Simulation summary

formula, functional, remark, result
"single Cu adatom at an Ni-substituted A-type step of Cu(111), with every second edge atom replaced by Ni", transition-state theory on RPBE with r2SCAN+rVV10's prefactor, "the same calculation in r2SCAN+rVV10 missed its lab check on barriers; the added element's arrangement is assumed; the prefactor is assumed, and may be tenfold off", rate constant k(25 °C) per path for descent of the step by the exchange mechanism 59000 s⁻¹; rate constant k(100 °C) per path for descent of the step by the exchange mechanism 1.9e+06 s⁻¹; rate constant k(250 °C) per path for descent of the step by the exchange mechanism 1e+08 s⁻¹; rate constant k(400 °C) per path for descent of the step by the exchange mechanism 9.1e+08 s⁻¹
"a single Ir adatom at a B step (with a triangular microfacet), with Ge in every second site of its edge, of Ir(111)", transition-state theory on r2SCAN+rVV10, "this method missed its lab check on barriers; the adatom is metastable, as it's lower once it enters or rearranges the surface; the program warned about an electronic state; the added element's arrangement is assumed; the prefactor is assumed, and may be tenfold off; only a scale, as the barrier is under 3 kT", rate constant k(250 °C) per path for descent of the step by the exchange mechanism 1.9e+11 s⁻¹; rate constant k(400 °C) per path for descent of the step by the exchange mechanism 3.3e+11 s⁻¹